DFT results

Crystal & Case & Functional & CBM depth below vacuum [eV] \\
\hline
NpO$_2$F$_2$ & two-dimensional structure, parallel-stacked bilayer, O on top of O & PBEsol+U+SOC & 6.54 \\
LuOBr & two-dimensional structure, two monolayers stacked with a 180° twist, bromine above oxygen & r2SCAN+D4 & 3.21 \\